Computed values

HSE06+D3(BJ) run on C2H12Ga2N2 in P21/c, at 8 GPa finished: calculated smallest direct gap = 5.597 eV, hole mass (harmonic mean over directions) = 1.296 m_e
MS-PBEl run on hexagonal LaNiAl in P6̄m2 finished: volume = 22 Å³/atom